DFT results

Crystal & System & Functional & SiO displacement along the outward normal at t = 83.52 fs [Å] & SiO displacement along the outward normal at t = 108.26 fs [Å] \\
\hline
Si$_{3}$N$_{4}$ (β phase) (10$\bar{1}$0), bare prior to replacing 2 N with 3 O (3.0 per square nanometre) & recoil ejection of SiO from the surface, kick along the outward normal to the group SiO as a whole with ligands that it shared with its neighbours, which has 1 Si-N, 2 Si-O and 1 O-Si bonds to the surface and whose Si lies 1.04 Å below the highest atom, 1.32 nm² cell at 0 K, one trajectory after a recoil of 20.83 eV & r2SCAN molecular dynamics & 3.53 & 4.01 \\